Computed values

Compound & System & Functional & Remark & Result \\
\hline
Cl substituting for Co at the Σ3 (112)[1-10] symmetric tilt grain boundary in fluorite CoSi2 & 0.96 solute atoms per nm² & r2SCAN + Landauer transport & this method missed its lab check on pure metals' clean boundaries; may not be converged & solute-induced increase in specific grain boundary resistance 0.34 fΩ m²; resistance-area product 2.04 fΩ m²; mean probability of electron backscattering at the interface 62.4 %; ballistic Landauer conductance per unit area 0.3052 ×10¹⁵ S/m² \\
interstitial C at a Σ17 61.9° (1 -5 5)/(-7 -1 1) asymmetric GB in bcc Mo & site ranked 34 of 64 from the most stable by a learned potential, 0.71 solute atoms per nm² & LAK + Landauer transport & the same calculation in r2SCAN missed its lab check on pure metals' clean boundaries; may depend on the cell's size & solute-induced increase in specific grain boundary resistance -0.034 fΩ m²; resistance-area product 0.990 fΩ m²; average probability that an electron coming from the (1 -5 5) grain is reflected 52.2 %; average probability that an electron coming from the (-7 -1 1) grain is reflected 54.9 %; ballistic Landauer conductance per unit area 0.5407 ×10¹⁵ S/m² \\
S at the Σ5 (210)[001] symmetric tilt grain boundary in fcc Ir & substituting for Ir, 3.03 solute atoms per nm² & r2SCAN + Landauer transport & this method missed its lab check on pure metals' clean boundaries; the solute changed the boundary's structure; may not be converged & solute-induced increase in specific grain boundary resistance 0.348 fΩ m²; resistance-area product 0.803 fΩ m²; mean probability of electron backscattering at the interface 62.2 %; ballistic Landauer conductance per unit area 0.7743 ×10¹⁵ S/m² \\
nickel in place of aluminum at an asymmetric 52.2° Σ75 (3 -4 0)/(2 -11 10) grain boundary in NiAl with the CsCl structure & lowest arrangement found, 1.63 antisite atoms per nm² & r2SCAN + Landauer transport & this method missed its lab check on pure metals' clean boundaries; includes any change in the boundary's own structure; may depend on the cell's size; may not be converged & solute-induced increase in specific grain boundary resistance 0.026 fΩ m² \\